Computed values

1. first TS of Zr-O cleavage (ZrO2 cluster model Zr(OH)3-OZr(OH)3, etching species F⁻, aqueous), 4 further explicit waters, etchant at 1 mol/L, a path on which the metal first binds the new group; at this point: Zr-F forms: B3LYP-D4/C-PCM Zr-O distance (bond to the leaving group) 2.155 Å, magnitude of the imaginary frequency 75 cm-1, Zr-F distance (forming bond) 2.825 Å, angle between the forming bond and the bond to the leaving group 76 degrees
2. the third transition state in the aqueous cleavage of the Zr-O bond of Zr(OH)3-OSi(OH)3 (a cluster model of a silicate of Zr) by HF with H3O⁺, 3 further explicit waters, etchant at 1 mol/L, its parts already together, a path on which the metal first binds the new group; at this point: Zr-O breaks: B3LYP-D4/C-PCM Zr-O distance (bond to the leaving group) 2.997 Å, magnitude of the imaginary frequency 83 cm-1
3. intermediate 1 in the scission of the Zr-O bond of ZrO2 (cluster model Zr(OH)3-OZr(OH)3) by HF in an aqueous medium, 1 further explicit water, etchant at 1 mol/L, a path on which the metal first binds the new group; at this point: with the bond whole and a new group other than water on the metal: B3LYP-D4/C-PCM Zr-O distance (bond to the leaving group) 2.038 Å, Zr-F distance (new bond) 2.030 Å, angle between the new bond and the bond to the leaving group 155 degrees
4. the transition state in the aqueous cleavage of the Zr-O bond of Zr(OH)3-OZr(OH)3 (a cluster model of ZrO2) by acid hydrolysis with H3O⁺, 4 further explicit waters, etchant at 1 mol/L, hydrolysis; at this point: Zr-O breaks: B3LYP-D4/C-PCM Zr-O distance (bond to the leaving group) 3.095 Å, magnitude of the imaginary frequency 127 cm-1
5. second intermediate along the reaction coordinate for Zr–O cleavage by HF2⁻ in water (ZrO2 modeled as a Zr(OH)3-OZr(OH)3 cluster), 6 further explicit waters, etchant at 1 mol/L, a path on which the metal first binds the new group; at this point: with the bond whole and a new group other than water on the metal: B3LYP-D4/C-PCM Zr-O distance (bond to the leaving group) 2.194 Å